- orthorhombic Ca₂Zn₄Ga₃Al (C222), Pb substitutional on Ga (5-fold site), site fraction 1/9: HSE06 density of electronic states g(E) within roughly 0.4 eV on either side of the Fermi level 0.285 states/eV per atom
- monoclinic ZnAs₂, Co substitutional on Zn (site 1 of 2), site fraction 1/8: PBE0 (remark: doubtful: the moment doesn't fit the electron count, so bands are partly filled on this k-mesh) computed E_LUMO − E_HOMO 0.000 eV, total spin magnetic moment of the cell 2 μB, maximum local spin moment 2.057 μB
- tetragonal SrTiPd₆ (P4/mmm), neutral Sr vacancy, supercell size: 32 atoms, reference: pure elements: PBEsol defect formation energy 3.2 eV
- tetragonal WPt₄Cu₃ (I4/mmm): PBEsol lowest ω_opt(Γ) (< 0 if imaginary) 74.45 cm^-1
- monoclinic Hf₂Zr₂Nb₃N₇(100) surface (C2/m), t_film = 9.9 Å: HSE06 (remark: doubtful) density of electronic states g(E) within roughly 0.2 eV on either side of the Fermi level 0.362 states/eV per atom
- monoclinic ordered MoSe₀.₇₅Te₁.₂₅ (Pm), Br substitutional on Se (site 1 of 3), site fraction 1/6: r2SCAN+rVV10 substitutional energy 0.8 eV
- tetragonal NbRhCoGa (I4̄m2), neutral Co-on-Nb antisite, 32-atom supercell: r²SCAN density of electronic states g(E) within roughly 0.4 eV on either side of the Fermi level 0.530 states/eV per atom
- orthorhombic Sr₂SnO₄ (Cmce), Rh substitutional on Sn, site fraction 1/4: HSE06 lattice parameter along the a axis 5.674 Å, b lattice parameter 12.43 Å, c-axis lattice parameter 5.765 Å, average distance from the dopant site to its 6 nearest neighbors 1.991 Å, volume change per atom -1.906 %
- orthorhombic Pb₆S₅Se (Pmmm): LDA computed widest band gap in the vicinity of the Fermi level 0.231 eV, computed E_LUMO − E_HOMO 0.231 eV
- RuIr2Co2, (0001) film, about 10 Å thick (on the ordered crystal's own axes), with Ag for the outermost Ir: HSE06 (remark: doubtful) WF 4.4 eV
- monoclinic NiWO₄(001) surface (P2₁/c), t_film = 10.0 Å: TASK magnetization M 0.3 μB/atom
- La6In2C (Fm-3m), Cd substituting for In, 1 in 8: vdW-DF2 (remark: doubtful: it includes the strain energy of another functional's geometry) substitutional energy 0.5 eV
- B3 BeTe: r²SCAN lattice parameter along the a axis 5.658 Å; vs experiment: a = 5.61 Å (sphalerite)
- SrMgCu10 (Pmmm), neutral Cu vacancy (site 2 of 5), 24-atom cell, from the pure elements: OFR2 (remark: doubtful: it includes the strain energy of another functional's geometry) defect formation energy 1.1 eV
- tetragonal LaNiO₂ (P4/mmm): HSE03 maximum local spin moment 1.030 μB
- trigonal CdAl₂SnO₆ (P3̄m1), Bi substitutional on Cd, site fraction 1/4: r²SCAN lattice parameter along the a axis 3.254 Å, c-axis lattice parameter 12.49 Å, average distance from the dopant site to its 6 nearest neighbors 2.327 Å, volume change per atom -2.865 %
- rhombohedral RbScS₂ (R3̄m): HSE06 computed minimum vertical band gap 3.700 eV
- rhombohedral ordered Fe₂Se₁.₅S₁.₅ (R32): LDA (remark: doubtful: it includes the strain energy of another functional's geometry) E_form -0.5 eV atom⁻¹
- tetragonal La₂Mo₂O₇ (I4₁/amd), Se substitutional on O (next to 2 Mo), site fraction 1/28: PBEsol density of electronic states g(E) within roughly 0.4 eV on either side of the Fermi level 0.337 states/eV per atom, spin polarization around the Fermi energy 56.70 %, total spin magnetic moment of the cell 15.95 μB, maximum local spin moment 1.300 μB
- CaMgAg5 (I-4m2): PBEsol volume 19 Å³/atom
- monoclinic ZrTi₃Pt₄Si₄ (Pm), Ta substitutional on Ti (site 1 of 3), site fraction 1/6: PBEsol substitutional energy 0.8 eV
- triclinic ordered In₀.₁Al₀.₉Sb (P1), neutral Sb vacancy (site 3 of 10), supercell size: 40 atoms, reference: pure elements: OFR2 (remark: doubtful: it includes the strain energy of another functional's geometry) defect formation energy 3.4 eV
- trigonal Cd₂OS (P3m1), neutral Cd vacancy (next to 3 O and 1 S), 36-atom supercell: PBEsol (remark: doubtful) total spin magnetic moment of the cell 0.197 μB, maximum local spin moment 0.019 μB
- Li2UN2 (P-3m1), neutral Li vacancy, 30-atom cell, from the pure elements: r²SCAN (remark: doubtful: the cell isn't fully relaxed) defect formation energy -0.1 eV